Relaxed structures from a DFT study of interstitial O at the threading mixed (a+c) dislocation in GaN (P63mc)

They can include metastable forms and reference structures, such as a clean host or a free molecule. Learned potentials proposed many of the starting structures, and made any amorphous part.

The defect in the dipole's cell (Ga336N336O, charge -2), relaxed in r2SCAN:
673
Lattice="19.2073 -19.3712 2.4399 18.9034 19.3712 -3.2153 0 0 10.3674" pbc="T T T"
N 21.732 9.205 -1.762
N 16.999 11.981 -1.838
N 23.364 11.982 -1.772
N 20.206 11.973 -1.731
N 15.625 14.807 -1.66
Ga 13.691 10.181 -1.567
N 18.808 14.758 -1.602
N 21.972 14.752 -1.604
Ga 28.055 7.442 -1.487
Ga 26.467 10.15 -1.354
N 20.671 17.533 -1.393
N 17.506 17.566 -1.385
Ga 16.915 10.11 -1.262
Ga 15.378 12.919 -1.261
Ga 24.933 7.406 -1.191
Ga 23.322 10.144 -1.162
Ga 24.962 12.905 -1.164
Ga 26.642 4.692 -1.122
Ga 18.562 7.346 -1.137
Ga 21.775 7.378 -1.079
Ga 20.138 10.123 -1.131
Ga 18.611 12.889 -1.09
Ga 21.806 12.897 -1.062
Ga 20.344 4.61 -0.917
Ga 23.524 4.637 -0.942
Ga 17.248 15.696 -0.904
Ga 20.417 15.669 -0.894
Ga 28.613 2.061 -0.837
Ga 32.181 1.207 -0.663
Ga 25.459 1.901 -0.717
Ga 19.12 18.453 -0.672
Ga 35.348 1.002 -0.62
Ga 19.135 1.827 -0.633
Ga 22.297 1.862 -0.649
Ga 30.324 -0.598 -0.518
Ga 27.346 -0.827 -0.399
N 7.087 4.636 -0.282
N 32.614 4.825 -0.315
Ga 12.851 0.543 -0.127
Ga 34.169 3.774 -0.109
N 10.361 4.577 -0.117
N 8.862 7.385 -0.083
N 31.295 -4.408 0.048
Ga 9.892 0.842 0.036
Ga 29.451 -3.591 0.083
Ga 3.586 0.92 0.07
Ga 6.747 0.911 0.05
N 10.517 10.183 0.052
N 12.126 7.323 0.205
Ga 16.782 -3.797 0.314
Ga 5.454 3.694 0.268
Ga 8.664 3.667 0.331
N 29.563 4.798 0.316
N 13.727 4.412 0.404
Ga 7.214 6.467 0.444
N 13.733 10.18 0.407
N 27.997 7.46 0.456
Ga 31.284 -6.31 0.628
Ga 11.934 3.583 0.556
Ga 10.433 6.42 0.627
N 15.337 7.288 0.588
N 26.422 10.174 0.591
N 12.205 -4.777 0.736
Ga 31.218 4.088 0.731
N 16.935 10.12 0.703
N 15.394 12.957 0.701
Ga 15.398 -6.589 0.839
N 26.612 4.674 0.821
N 18.577 7.329 0.826
N 24.909 7.406 0.756
Ga 12.082 9.217 0.841
N 20.135 10.129 0.826
N 23.298 10.158 0.788
N 24.915 12.939 0.785
N 10.65 -7.442 0.9
N 17.128 4.509 0.924
Ga 29.623 6.593 0.93
N 21.774 7.369 0.876
N 18.598 12.913 0.869
N 21.775 12.922 0.892
N 20.365 4.58 1.043
N 23.53 4.617 1.009
Ga 13.678 6.301 1.011
N 17.172 15.726 1.044
Ga 13.85 -9.272 1.087
N 33.559 -1.642 1.086
N 28.641 1.991 1.116
Ga 28.033 9.258 1.083
Ga 13.677 12.076 1.055
N 20.364 15.703 1.059
Ga 13.846 -4.065 1.193
N 25.48 1.869 1.24
Ga 15.279 9.187 1.187
N 7.567 -7.398 1.253
Ga 12.282 -6.591 1.347
N 9.24 -4.674 1.282
N 35.374 1.038 1.341
N 32.23 1.301 1.291
N 16.002 1.645 1.347
N 19.156 1.784 1.325
N 22.318 1.833 1.307
Ga 26.522 6.513 1.327
N 19.072 18.492 1.281
Ga 33.291 -3.521 1.362
N 30.313 -0.6 1.4
Ga 28.227 3.823 1.422
Ga 16.957 6.407 1.402
Ga 18.523 9.198 1.414
Ga 24.897 9.234 1.357
Ga 16.948 11.98 1.382
Ga 10.7 -9.248 1.517
N 6.189 -4.617 1.517
N 27.348 -0.864 1.548
Ga 23.387 6.47 1.524
Ga 21.734 9.217 1.468
Ga 20.179 11.971 1.495
Ga 23.362 11.981 1.462
Ga 15.445 14.804 1.468
N 11.209 -1.99 1.57
N 21.057 -0.962 1.639
N 24.212 -0.926 1.589
Ga 15.598 3.52 1.578
Ga 20.2 6.448 1.55
Ga 18.74 14.742 1.613
Ga 21.936 14.74 1.624
N 8.076 -1.855 1.697
N 14.758 -1.361 1.703
N 17.887 -1.052 1.714
Ga 18.81 3.656 1.738
Ga 25.152 3.725 1.674
Ga 9.177 -6.513 1.797
N 4.925 -1.837 1.782
Ga 35.197 -0.837 1.804
N 12.831 0.57 1.803
Ga 22.003 3.695 1.76
N 34.158 3.851 1.828
Ga 17.45 17.543 1.846
Ga 20.628 17.514 1.832
Ga 10.842 -3.828 1.862
N 22.989 -3.712 1.904
N 26.177 -3.68 1.897
Ga 32.128 -0.612 1.9
Ga 27.145 1.018 1.944
N 19.848 -3.746 2.002
N 29.44 -3.601 2.043
N 3.61 0.94 2.026
N 6.771 0.937 2.005
N 9.905 0.881 1.988
Ga 23.959 0.945 2.017
Ga 30.325 1.386 1.961
N 23.08 -14.73 2.129
N 24.797 -6.473 2.124
Ga 17.661 0.836 2.096
Ga 20.795 0.912 2.061
Ga 33.835 2.001 2.12
N 19.915 -14.719 2.203
N 24.828 -11.979 2.241
N 23.262 -9.235 2.241
N 21.608 -6.492 2.166
N 28.042 -6.44 2.237
N 16.758 -3.879 2.25
Ga 7.788 -3.714 2.152
Ga 14.652 0.583 2.247
N 5.478 3.713 2.226
N 21.634 -11.985 2.269
N 26.478 -9.217 2.284
Ga 4.667 -3.697 2.28
Ga 22.694 -1.842 2.349
Ga 25.854 -1.802 2.316
Ga 29.016 -1.707 2.273
N 8.694 3.697 2.294
N 16.794 -14.66 2.403
N 18.481 -11.971 2.442
N 20.091 -9.251 2.355
N 18.468 -6.536 2.366
Ga 19.539 -1.881 2.423
Ga 12.881 -1.398 2.408
Ga 9.718 -1.003 2.394
N 7.231 6.476 2.404
Ga 19.623 -18.443 2.55
Ga 16.383 -2.034 2.529
Ga 3.376 -0.925 2.515
Ga 6.542 -0.932 2.467
N 11.966 3.599 2.513
N 31.105 3.737 2.54
N 16.944 -9.251 2.627
N 31.345 -6.373 2.568
Ga 24.627 -4.593 2.612
N 10.47 6.43 2.595
Ga 21.486 -15.685 2.737
Ga 21.465 -4.627 2.663
Ga 27.85 -4.53 2.686
Ga 11.568 1.706 2.715
Ga 5.224 1.848 2.723
Ga 8.394 1.819 2.731
N 15.353 -11.921 2.771
Ga 23.227 -7.377 2.816
N 15.339 -6.559 2.778
Ga 18.375 -4.684 2.849
Ga 2.055 1.844 2.753
N 12.122 9.198 2.815
Ga 18.349 -15.67 2.855
Ga 20.068 -12.921 2.949
Ga 23.227 -12.911 2.851
Ga 21.695 -10.158 2.93
Ga 24.871 -10.131 2.891
Ga 20.082 -7.414 2.941
Ga 26.433 -7.337 2.852
Ga 7.105 4.611 2.941
Ga 32.689 4.677 2.914
N 29.569 6.502 2.866
Ga 28.083 -10.116 3.005
N 13.793 -9.24 3.028
N 13.725 -3.776 3.01
N 13.743 6.304 2.99
N 27.986 9.22 3.024
N 13.707 12.105 3.032
Ga 18.553 -10.168 3.124
Ga 29.679 -7.281 3.089
Ga 31.15 -4.469 3.14
Ga 10.367 4.539 3.096
Ga 8.848 7.375 3.137
Ga 16.941 -12.891 3.194
N 12.213 -11.896 3.229
Ga 16.969 -7.44 3.239
N 15.314 9.187 3.159
N 12.219 -6.529 3.287
Ga 15.314 -4.723 3.332
N 33.1 -3.566 3.285
N 26.466 6.472 3.27
N 24.87 9.218 3.303
Ga 10.471 10.184 3.273
N 16.981 11.998 3.347
N 28.13 3.733 3.356
N 16.984 6.387 3.369
Ga 12.086 7.314 3.415
N 18.541 9.195 3.375
N 21.73 9.208 3.421
N 23.362 11.983 3.412
Ga 15.423 -10.14 3.465
N 10.644 -9.211 3.459
N 15.541 3.527 3.518
N 20.191 6.426 3.507
N 23.352 6.443 3.474
N 20.199 11.978 3.453
N 15.579 14.856 3.452
Ga 13.853 -12.785 3.636
N 25.08 3.679 3.62
Ga 13.765 4.432 3.64
Ga 29.767 4.687 3.579
Ga 13.672 10.204 3.608
N 18.803 14.765 3.57
N 21.969 14.754 3.577
Ga 13.843 -7.45 3.683
N 9.116 -6.468 3.74
N 35.132 -0.821 3.743
N 18.766 3.627 3.696
N 21.949 3.657 3.714
Ga 28.073 7.415 3.701
N 10.743 -3.741 3.797
N 32.096 -0.597 3.837
Ga 15.3 7.309 3.797
Ga 26.473 10.141 3.831
N 20.664 17.54 3.788
N 17.491 17.6 3.806
Ga 12.273 -10.116 3.891
N 27.047 0.97 3.899
N 30.232 1.269 3.879
Ga 16.906 10.122 3.917
Ga 15.358 12.962 3.898
Ga 12.356 -4.733 3.983
N 17.607 0.794 4.045
N 20.732 0.864 4.013
N 23.878 0.897 3.97
Ga 18.558 7.351 4.046
Ga 24.937 7.405 3.994
Ga 23.323 10.144 4.021
Ga 24.963 12.902 4.02
Ga 10.718 -7.427 4.146
N 7.719 -3.662 4.097
N 33.836 2.073 4.061
Ga 17.085 4.564 4.135
Ga 26.649 4.693 4.064
Ga 21.774 7.38 4.104
Ga 20.135 10.126 4.051
Ga 18.605 12.896 4.093
Ga 21.804 12.898 4.121
N 4.609 -3.656 4.231
N 28.905 -1.762 4.211
N 14.612 0.554 4.18
Ga 23.524 4.639 4.241
N 22.618 -1.893 4.301
N 25.768 -1.854 4.267
Ga 33.47 -1.759 4.289
N 12.823 -1.321 4.343
Ga 20.341 4.612 4.266
Ga 17.265 15.716 4.253
Ga 20.42 15.674 4.284
N 19.474 -1.938 4.377
N 9.657 -0.951 4.353
N 6.483 -0.885 4.422
Ga 28.58 2.047 4.366
N 19.646 -18.421 4.507
Ga 7.593 -7.4 4.496
Ga 9.269 -4.699 4.527
N 16.374 -2.114 4.479
N 3.324 -0.884 4.469
Ga 32.145 1.271 4.496
Ga 19.13 1.828 4.55
Ga 22.288 1.864 4.534
Ga 25.442 1.904 4.463
Ga 19.117 18.464 4.513
N 21.382 -4.676 4.611
N 24.527 -4.643 4.561
N 27.68 -4.602 4.607
Ga 30.301 -0.581 4.63
Ga 35.318 0.978 4.57
Ga 15.979 1.723 4.568
N 21.505 -15.666 4.69
N 11.503 1.789 4.673
N 2.009 1.884 4.707
N 5.181 1.888 4.678
N 8.354 1.867 4.687
N 18.359 -15.643 4.803
N 23.232 -12.901 4.805
N 24.864 -10.14 4.847
N 23.184 -7.405 4.769
N 26.401 -7.374 4.811
N 18.282 -4.747 4.792
Ga 6.177 -4.632 4.753
Ga 11.155 -2.075 4.804
Ga 24.18 -0.893 4.82
Ga 27.309 -0.817 4.776
N 32.563 4.768 4.842
N 20.059 -12.908 4.898
N 21.672 -10.163 4.881
N 20.024 -7.44 4.887
N 30.745 -4.633 4.903
Ga 8.042 -1.887 4.924
Ga 14.727 -1.281 4.94
Ga 17.865 -0.991 4.936
Ga 21.03 -0.924 4.867
N 7.088 4.638 4.903
N 28.091 -10.141 4.97
Ga 4.89 -1.857 5.01
N 16.914 -12.869 5.135
N 18.513 -10.17 5.068
N 29.661 -7.362 5.055
Ga 22.945 -3.683 5.133
Ga 26.094 -3.653 5.137
Ga 12.849 0.544 5.058
Ga 34.162 3.784 5.074
N 10.361 4.58 5.067
N 8.866 7.396 5.105
N 16.892 -7.476 5.181
Ga 19.826 -3.711 5.236
Ga 9.889 0.843 5.22
Ga 6.744 0.912 5.234
N 10.532 10.218 5.247
Ga 18.099 -17.503 5.265
Ga 24.772 -6.441 5.349
N 15.188 -4.819 5.268
Ga 29.246 -3.582 5.257
Ga 3.579 0.918 5.254
Ga 19.96 -14.76 5.439
Ga 23.111 -14.757 5.358
N 15.362 -10.164 5.405
Ga 21.603 -6.468 5.399
Ga 27.993 -6.378 5.447
N 12.127 7.332 5.391
Ga 21.661 -11.998 5.503
Ga 24.837 -11.985 5.467
Ga 23.267 -9.225 5.471
Ga 26.463 -9.202 5.505
Ga 16.775 -3.8 5.498
Ga 5.453 3.695 5.452
Ga 8.663 3.669 5.515
N 29.686 4.679 5.513
Ga 16.86 -14.72 5.638
N 13.778 -12.842 5.569
Ga 20.114 -9.247 5.592
N 13.765 -7.489 5.623
Ga 18.485 -6.514 5.608
N 13.725 4.414 5.587
Ga 7.217 6.473 5.628
N 28.029 7.42 5.637
N 13.745 10.186 5.584
Ga 18.527 -11.996 5.681
Ga 11.933 3.585 5.74
N 12.21 -10.151 5.83
Ga 31.197 -6.212 5.819
Ga 10.436 6.426 5.811
N 15.339 7.288 5.771
N 26.435 10.158 5.774
Ga 16.985 -9.273 5.87
N 12.203 -4.782 5.92
N 24.921 7.399 5.94
N 16.946 10.109 5.884
N 15.455 12.969 5.871
Ga 15.41 -11.979 6.024
Ga 15.395 -6.594 6.024
Ga 31.301 3.763 6.018
N 26.638 4.664 6.006
N 18.58 7.325 6.009
Ga 12.089 9.23 6.023
N 20.142 10.123 6.009
N 23.306 10.152 5.971
N 24.924 12.932 5.968
N 10.65 -7.451 6.084
N 17.128 4.509 6.106
Ga 29.66 6.503 6.089
N 21.778 7.366 6.059
N 18.625 12.908 6.054
N 21.789 12.918 6.075
N 33.598 -1.564 6.235
N 20.366 4.579 6.226
N 23.534 4.619 6.192
Ga 13.679 6.303 6.194
Ga 13.735 12.072 6.224
N 17.32 15.734 6.21
N 20.42 15.707 6.238
Ga 13.847 -9.282 6.273
N 32.002 1.876 6.295
N 28.629 1.957 6.32
Ga 28.047 9.228 6.26
N 7.569 -7.404 6.439
Ga 13.843 -4.07 6.378
N 25.456 1.882 6.419
Ga 15.287 9.183 6.369
Ga 12.287 -11.952 6.479
Ga 12.281 -6.595 6.532
N 9.239 -4.677 6.466
N 35.312 1.105 6.532
N 16 1.645 6.53
N 19.151 1.785 6.509
N 22.308 1.835 6.49
Ga 26.538 6.503 6.509
Ga 24.906 9.227 6.54
N 19.107 18.503 6.466
N 30.301 -0.567 6.565
Ga 28.265 3.801 6.597
Ga 16.958 6.405 6.586
Ga 18.531 9.19 6.598
Ga 16.979 11.96 6.559
Ga 23.372 11.974 6.646
Ga 10.705 -9.258 6.703
N 6.188 -4.619 6.7
N 27.273 -0.808 6.72
Ga 20.204 6.446 6.734
Ga 23.393 6.47 6.707
Ga 21.741 9.212 6.652
Ga 20.197 11.961 6.679
Ga 33.522 -3.395 6.789
N 11.207 -1.991 6.754
N 21.042 -0.961 6.823
N 24.183 -0.92 6.773
Ga 15.599 3.52 6.763
Ga 18.83 14.734 6.805
Ga 21.969 14.735 6.81
Ga 15.724 14.753 6.758
N 8.075 -1.856 6.88
N 14.755 -1.362 6.886
N 17.879 -1.052 6.898
Ga 18.81 3.656 6.921
Ga 22.005 3.697 6.943
Ga 25.158 3.732 6.855
Ga 9.179 -6.517 6.981
Ga 10.841 -3.829 7.045
N 4.922 -1.836 6.965
Ga 35.175 -0.764 6.983
N 12.829 0.57 6.987
N 34.142 3.91 7.024
Ga 17.501 17.547 7.02
Ga 20.653 17.515 7.018
N 22.942 -3.714 7.087
N 26.056 -3.68 7.088
N 29.041 -3.457 7.092
O 31.657 -3.215 7.081
Ga 27.109 1.045 7.134
Ga 30.333 1.292 7.147
N 18.052 -17.461 7.219
N 19.828 -3.748 7.186
Ga 31.894 -1.307 7.195
N 3.603 0.943 7.21
N 6.768 0.937 7.189
N 9.903 0.881 7.171
Ga 20.789 0.913 7.245
Ga 23.946 0.949 7.201
N 23.078 -14.731 7.313
N 24.782 -6.478 7.309
Ga 7.789 -3.715 7.335
Ga 17.657 0.836 7.28
Ga 33.732 2.066 7.281
N 19.91 -14.726 7.387
N 24.829 -11.979 7.425
N 23.259 -9.241 7.425
N 21.599 -6.496 7.351
N 28.027 -6.413 7.423
N 16.749 -3.882 7.434
Ga 28.906 -1.666 7.434
Ga 14.65 0.582 7.43
N 5.478 3.716 7.41
N 21.632 -11.989 7.453
N 20.087 -9.255 7.539
N 26.479 -9.216 7.468
Ga 4.667 -3.697 7.462
Ga 22.676 -1.843 7.533
Ga 25.823 -1.802 7.493
N 8.694 3.699 7.477
N 16.794 -14.661 7.581
N 18.477 -11.975 7.625
N 18.461 -6.541 7.551
Ga 19.53 -1.882 7.608
Ga 12.879 -1.399 7.592
Ga 9.717 -1.003 7.578
N 7.236 6.484 7.588
Ga 19.611 -18.45 7.736
Ga 16.379 -2.035 7.713
Ga 3.375 -0.923 7.698
Ga 6.541 -0.932 7.65
N 11.965 3.6 7.697
N 16.936 -9.26 7.811
N 31.408 -6.25 7.832
Ga 21.439 -4.631 7.849
Ga 24.565 -4.601 7.801
N 10.472 6.434 7.778
Ga 21.483 -15.687 7.921
Ga 27.768 -4.503 7.867
Ga 11.566 1.706 7.899
Ga 2.046 1.849 7.936
Ga 8.393 1.82 7.914
Ga 5.221 1.85 7.907
N 31.082 3.864 7.888
Ga 18.34 -15.679 8.036
Ga 23.226 -12.912 8.035
N 15.339 -11.941 7.961
Ga 23.219 -7.386 7.998
Ga 26.431 -7.335 8.025
N 15.335 -6.563 7.962
Ga 18.363 -4.688 8.034
N 29.544 6.558 8.03
N 12.131 9.204 7.997
Ga 20.064 -12.925 8.132
Ga 21.692 -10.162 8.114
Ga 24.872 -10.131 8.073
Ga 20.076 -7.419 8.124
Ga 7.106 4.615 8.124
Ga 32.67 4.762 8.108
Ga 28.093 -10.098 8.189
N 13.787 -9.248 8.212
Ga 29.704 -7.216 8.245
N 13.722 -3.779 8.194
N 13.744 6.304 8.173
N 27.978 9.238 8.202
N 13.77 12.064 8.195
Ga 18.549 -10.171 8.307
Ga 10.366 4.541 8.28
Ga 8.854 7.385 8.319
N 15.326 9.173 8.342
Ga 16.938 -12.894 8.379
N 12.213 -11.911 8.412
Ga 16.963 -7.447 8.422
Ga 10.49 10.204 8.45
N 12.217 -6.534 8.47
Ga 15.309 -4.727 8.517
N 28.122 3.731 8.536
N 26.463 6.473 8.455
N 24.869 9.219 8.487
Ga 15.413 -10.156 8.647
N 10.648 -9.221 8.643
Ga 31.713 -4.385 8.554
N 16.988 6.382 8.552
Ga 12.086 7.315 8.598
N 18.548 9.187 8.559
N 33.551 -3.498 8.714
N 15.542 3.526 8.703
N 20.193 6.423 8.691
N 23.351 6.44 8.658
Ga 13.827 -12.852 8.801
N 25.079 3.675 8.804
Ga 13.765 4.431 8.824
Ga 29.704 4.773 8.751
Ga 13.84 -7.458 8.867
N 9.12 -6.473 8.923
N 35.203 -0.772 8.933
N 18.769 3.625 8.88
N 21.951 3.655 8.898
N 10.745 -3.743 8.979
N 32.114 -0.682 9.011
Ga 15.305 7.3 8.982
Ga 12.272 -10.135 9.077
N 27.077 0.97 9.097
N 30.283 1.253 9.092
Ga 12.355 -4.737 9.166
N 17.611 0.794 9.229
N 20.739 0.864 9.199
N 23.893 0.896 9.157
N 33.819 2.071 9.24
Ga 10.719 -7.436 9.329
N 7.727 -3.664 9.28
Ga 17.088 4.561 9.32
N 4.631 -3.657 9.412
N 28.952 -1.782 9.417
N 14.615 0.554 9.363
N 22.636 -1.893 9.488
N 25.802 -1.851 9.454
Ga 33.599 -1.71 9.516
N 12.826 -1.322 9.527
N 9.661 -0.952 9.536
N 19.483 -1.936 9.562
N 6.491 -0.885 9.605
N 19.624 -18.408 9.694
Ga 7.601 -7.412 9.677
Ga 9.273 -4.703 9.71
N 16.379 -2.112 9.663
N 3.341 -0.882 9.652
N 21.405 -4.67 9.8
N 24.582 -4.635 9.759
N 27.847 -4.576 9.85
Ga 15.982 1.722 9.752
N 21.502 -15.662 9.874
Ga 6.191 -4.637 9.936
N 11.505 1.788 9.856
N 2.018 1.888 9.89
N 5.185 1.888 9.861
N 8.357 1.866 9.87
N 18.352 -15.625 9.984
N 23.235 -12.898 9.988
N 24.872 -10.133 10.031
N 23.196 -7.4 9.953
N 26.422 -7.361 9.99
N 18.293 -4.741 9.977
Ga 11.158 -2.077 9.988
Ga 24.202 -0.895 10.003
N 20.062 -12.902 10.081
N 21.677 -10.158 10.064
N 20.031 -7.436 10.071
Ga 8.047 -1.888 10.107
Ga 14.731 -1.28 10.125
Ga 17.872 -0.991 10.12
Ga 21.042 -0.925 10.051
N 28.107 -10.118 10.154
N 29.712 -7.299 10.214
Ga 4.902 -1.858 10.194
N 16.921 -12.852 10.32
N 18.518 -10.163 10.251
Ga 22.975 -3.681 10.32
Ga 26.168 -3.643 10.312
Ga 18.072 -17.478 10.446
N 16.898 -7.467 10.364
Ga 19.84 -3.708 10.421
Ga 23.111 -14.755 10.542
Ga 24.785 -6.44 10.535
N 15.194 -4.814 10.453
Ga 19.959 -14.754 10.622
N 15.368 -10.143 10.586
Ga 21.612 -6.466 10.583
Ga 28.01 -6.391 10.644
N 13.781 -12.788 10.742
Ga 21.664 -11.994 10.686
Ga 24.84 -11.981 10.651
Ga 23.272 -9.221 10.655
Ga 26.469 -9.195 10.691
Ga 16.856 -14.701 10.826
Ga 20.12 -9.242 10.775
N 13.768 -7.48 10.807
Ga 18.491 -6.509 10.791
Ga 18.533 -11.988 10.865
N 12.209 -10.13 11.016
Ga 16.992 -9.262 11.052
Ga 15.416 -11.954 11.194
Ga 12.275 -11.931 11.652
N 18.069 -17.441 12.4
